DFT results

DFT-r2SCAN gives CrCs2O4 (space group Pnma) a formation energy of -2.2 eV/atom. Experimentally, it has a formation enthalpy of -341.57 kcal/mol (298 K).

DFT-r2SCAN gives CdKAs (space group P4/nmm) a formation energy of -0.6 eV/atom.

r²SCAN+rVV10 predicts that ordered Mg0.75Zn0.25Te (space group I-42m) has a formation energy of -0.9 eV/atom.

r²SCAN+rVV10 gives AlAuNi (space group P4/nmm) a formation energy of -0.4 eV/atom.